Computed values

- monoclinic GeSiC (space group Cm): HSE06 computed energy band gap 0.0 eV
- Cd2I3Br (space group Pm): MS-PBEl computed energy band gap 2.8 eV